Simulation summary

[MACE-MPA-0 (machine-learned potential)] ordered ZnSe0.25S0.25Te0.5 (space group P2/m): lowest optical phonon at the zone centre (negative if imaginary) = -85.40 cm⁻¹
[r2SCAN meta-GGA] MnNiF4 (space group Cmmm), uniaxial [100] strain of -2.4%: magnetic moment = 0.50 μB per atom